Simulation summary

interstitial C at the coincidence interface of Si-terminated CoSi2(111) with β-Si3N4(0001), lowest-energy site, one solute atom per 0.49 nm², 4:1 surface unit cell match, twist angle 0°, Si₃N₄ strain -1.2% and -1.2% | r2SCAN (remark: an idealized interface, with no sites tried inside the Si3N4) | d_min(C-Si) at the C solute 1.76 Å | d_min(C-Co) at the C solute 2.02 Å | Bader charge on the C solute atom -2.38 e | Hirshfeld magnetic moment of the C solute 0.00 Bohr magnetons | Voronoi volume of the C solute 9.9 Å3
am-InGaZnO₄, O atom (bonded to 2 In and 1 Ga; 2.48 Å from the defect) at interstitial H (charge -1; as H on metal; nearest metals In at 1.7 Å, Ga at 1.9 Å, Ga at 2.9 Å, In at 3.4 Å and In at 3.5 Å) | r2SCAN (remark: not checked against measurements; a learned potential made the glass; usually not the lowest form at this charge; without the cell's charged background, about 0.2 eV higher per unit of positive charge; with the core hole its sign may differ) | O 1s binding energy shift without final-state effects, relative to the O average in the defect-free film -0.10 eV | initial-state oxygen 1s core-electron binding energy minus that of the same atom without the defect -0.22 eV
dissociation of adsorbed CHNH₂ into adsorbed CNH₂ and H on Ni/Si-terminated NiSi(010) (b < a < c setting) | harmonic transition-state theory on RPBE//rev-vdW-DF2 | log10 of the forward rate coefficient in s⁻¹ at 200 °C 3.5 | log10 of the forward rate coefficient in s⁻¹ at 300 °C 5.4 | log10 of the forward rate coefficient in s⁻¹ at 400 °C 6.8 | common logarithm of the rate constant of the back reaction in s⁻¹ per site, at 300 °C and unit coverages 7.1
P4mm BaTiO₃(001) slab between two SrO-terminated SrRuO₃(001) electrodes held at the same potential, 17 cation planes thick, ending in TiO2, at -3% biaxial strain, cubic perovskite SrRuO3 strained to fit the film, abrupt single-domain model, at the interface that the polarization points away from | r2SCAN+rVV10 (remark: not checked against measurements) | 2D density of Ti(film)···O(electrode) close contacts 6.8 per nm² | smallest interatomic separation between film-side Ti and electrode-side O 2.13 Å | average Ti(film)–O(electrode) bond length 2.13 Å | 2D density of O(film)···Sr(electrode) close contacts 27.0 per nm² | smallest interatomic separation between film-side O and electrode-side Sr 2.63 Å | average O(film)–Sr(electrode) bond length 2.63 Å
α-cristobalite SiO₂(101) at a surface fluorine density of 4.9 nm⁻², etch step F2(g) → 2 F (near the surface, with no covalent bond to it), with none of the surface's bonds parted, where F isn't free, but shares its unpaired electron with O, 2.0 Å away (the first reaction of F2 near the Si-O back bond of (*O)SiF3; once the site has reacted with 2 HF), cell area 1.63 nm² | RPBE//r2SCAN+rVV10 (remark: not checked against measurements; its electronic state is in doubt) | energy change from the separated reactants to the product 1.32 eV
anion dissociation (WF₂Cl₂⁻ → WF₂Cl + Cl⁻, gas phase) | ωB97M-V//ωB97X-D3(BJ) (remark: not checked against measurements) | D(0 K) 2.76 eV
gaseous MoO2(NMe2)2⁺, doublet, cation of: bis(dimethylamido)dioxomolybdenum | ωB97X-D3(BJ) | Hirshfeld spin population per dimethylamido ligand (lowest value) 0.28 | max Hirshfeld ρ_spin (one NMe2 ligand) 0.86
iron–indium neutral-atom pair in isolation, lowest state identified, spin-unrestricted SCF | scalar-relativistic r2SCAN (remark: spin-contaminated, so the true ground state's may differ) | net number of unpaired electrons at 1.6 Å 3 | net number of unpaired electrons at 1.8 Å 3 | net number of unpaired electrons at 2.2 Å 3 | net number of unpaired electrons at 2.4 Å 3
interstitial Cl in amorphous Ga-Zn-O with an Ga/Zn atomic ratio of 1/5, site where the -1 charge state is a chloride anion, Cl coordinated to three Zn atoms at 2.37, 2.41 and 2.81 Å, EF at the conduction band edge, with respect to 1/2 Cl₂ | HISS (remark: a learned potential made the glass; not checked against measurements; one site in one model) | charged-state formation energy (q = -1) -1.88 eV
ferroelectric Pca2_1 HfO₂(001) film sandwiched between W-terminated WN(0001) electrodes under short-circuit conditions, MFM stack with abrupt interfaces, single-domain FE of 8 cation layers, NiAs-type WN strained to the FE lattice, P counted from nonpolar cubic fluorite | PBEsol on r2SCAN+rVV10 geometries (remark: the same calculation in r2SCAN+rVV10 missed its lab check; the electrode is strained by up to 6.7%; includes any change in the interface's bonding) | change in electron Schottky barrier height on polarization reversal (P away from minus toward the electrode) -0.38 eV
second transition state in the aqueous cleavage of the Si-Si bond of SiH2(OH)-Si(SiH3)(GeH3)2 (a cluster model of SiGe) by OH⁻, 3 further explicit waters, etchant at 1 mol/L, direct path with no adduct; at this point: H transfer | ωB97M-V/SMD//B3LYP-D4 | net atomic charge of the silicon centre from intrinsic atomic orbitals 1.35 e | leaving-silicon IAO charge -0.22 e
nitrogen-on-oxygen substitutional defect in amorphous indium-gallium-zinc oxide (In:Ga:Zn molar ratio of 1:1:2), O site, original bond lengths Zn–O 1.98 Å, In–O 2.11 Å, Zn–O 2.13 Å, In–O 2.21 Å | r2SCAN (remark: a learned potential made the glass; not checked against measurements, and a related check on crystals missed; the RPA puts such levels lower in energy; one site in one model) | Ec − ε(−1/+1) 0.68 eV
CCO* → C2* + O* on Ru(101̄1) | harmonic transition-state theory on RPBE//rev-vdW-DF2 | log10 of the forward rate coefficient in s⁻¹ at 200 °C -7.0 | log10 of the forward rate coefficient in s⁻¹ at 300 °C -3.7 | log10 of the forward rate coefficient in s⁻¹ at 400 °C -1.4 | common logarithm of the rate constant of the back reaction in s⁻¹ per site, at 300 °C and unit coverages -1.6
cubic carbon (Fd3̄m, cubic), Al interstitial (Alᵢ), 1 × 10²⁰ cm⁻³ defects in the +2 charge state, 1 unpaired electron each, excluding scattering by free carriers | PBEsol (partly with r2SCAN force constants) + T-matrix and Boltzmann transport (remark: the same calculation in r2SCAN missed its lab check on dopants that give free carriers; leaves out scattering by the defect's spin or reorientation; from a small supercell, whose images affect the defect strongly) | lattice thermal conductivity κL at room temperature with the defect modeled as a massless force-constant perturbation 662 W/m-K
cubic iridium (Fm3̄m, cubic), C_i-N_i defect pair, separated by 3.36 Å, 1 host atom adjacent to both, 6 Ir around C, 4 Ir around N, 108-site supercell | r2SCAN (remark: not checked against measurements; may not be converged with the cell's size) | Eb (positive if bound) -0.186 eV
B-tantalum pentoxide, Pd interstitial (Pdᵢ) | r2SCAN (remark: this charge state isn't settled) | nearest-neighbour Pd–O distance, charge state +2 2.09 Å
hexagonal Ru₆ScP₄ (P6̄m2, hexagonal), cell and coordinates from the r²SCAN meta-GGA | r2SCAN + SOC | ρλ along the a axis at constant λ 45.9 ×10⁻¹⁶ Ω m² | ρλ along the c axis at constant λ 9.70 ×10⁻¹⁶ Ω m² | ratio λ/⟨σ⟩ of mean free path to direction-averaged conductivity (constant λ) 20.5 ×10⁻¹⁶ Ω m²
fluorine–gold neutral-atom pair in isolation, lowest potential curve found, separated-atom asymptote set to zero | scalar-relativistic ωB97M-V (remark: not checked against measurements) | interatomic potential at 0.6 Å 585.7 eV | interatomic potential at 0.7 Å 334.2 eV | interatomic potential at 0.8 Å 198.3 eV | interatomic potential at 0.9 Å 119.9 eV | interatomic potential at 1 Å 72.31 eV | interatomic potential at 1.1 Å 42.58 eV
adsorbed AlH(CH₃)₂F on the Al-terminated γ-TiAl(110) surface | r2SCAN+rVV10//rev-vdW-DF2 (remark: the same calculation in rev-vdW-DF2 missed its lab check; some starts fell apart, so it may be short-lived; the slab's lower magnetic state isn't used) | formation energy taking Al(s), CH₄(g), HF(g) and H₂(g) as the reference states -1.59 eV
H-passivated 4H-SiC(0001), reaction H* → H(g) (desorption of a radical) at a surface Si atom, surface supercell of 0.98 nm² | r2SCAN+rVV10 (remark: not checked against measurements) | ΔE_des 3.92 eV
pristine W(110), reaction [C3H7O]* + Mo(CO)6 → [C3H7O]Mo(CO)5* + CO at a full inhibitor layer of isopropanol (bound by iPrOH → C3H7O* + ½ H2; 4.0 per nm²), less one molecule per cell,, supercell area of 1.48 nm² | optB88-vdW//r2SCAN+rVV10 (remark: not checked against measurements; the top may be a constrained point on the way into the layer) | transition-state level, with the zero of energy at the separated reactants 0.29 eV
gas-phase DEA channel Ba(OH)₂ + e⁻ → Ba(OH)⁻ + OH | r2SCAN-D4//ωB97X-D3(BJ) (remark: not checked against measurements) | Eth (thermochemical, 0 K) 3.90 eV
polar orthorhombic (Pca21) HfO2 with Pb on 9.38% of the cation sites and compensating vacancies on 4.69% of the O sites, stress-free, one quasi-random Hf29Pb3O61 cell | PBEsol (remark: not checked against measurements) | cell parameter a 5.279 Å | b-axis lattice parameter 5.013 Å | lattice constant c 5.108 Å
the gas-phase dissociative ionization e⁻ + OCH2CF3 → CF3CH2 + O⁺ + 2 e⁻, parent molecule: 2,2,2-trifluoroethoxyl radical | r2SCAN-D4//ωB97X-D3(BJ) (remark: not checked against measurements) | Eth (thermochemical, 0 K) 17.59 eV